1. reaction Ru(C2H5)Cp(CO)2* → RuCp(CO)2* + C2H5* on Ru(0001) precovered with 7.5 NH per nm², 1.59 nm² cell: harmonic transition-state theory on optB88-vdW//rev-vdW-DF2 (remark: the same calculation in rev-vdW-DF2 missed its lab check on clean surfaces' barriers; the layer has a lower arrangement that the search missed; may be too fast, as any rise to the separated fragments isn't counted) log10 of the forward rate constant in s⁻¹ at 200 °C 1.6, log10 of the forward rate constant in s⁻¹ at 300 °C 3.6, log10 of the forward rate constant in s⁻¹ at 400 °C 5.0